First-principles data

Compound & Symmetry & Functional & Density [g cm⁻³] & Energy relative to the most stable decomposition products [meV atom⁻¹] & E$_{coh}$ per atom [eV per atom] \\
\hline
monoclinic RbNa(N$_3$)$_2$ & C2/m, No. 12 & r²SCAN & 2.21 & 29 & 3.95 \\